Calculations on Sr2MgCd2 in Immm with PBEsol yield a cell volume per atom of 31.1 Å³ per atom.
Calculations on Sn4Hg6Na3F23 in C2 with HSE06 yield a calculated energy band gap of 3.17 eV.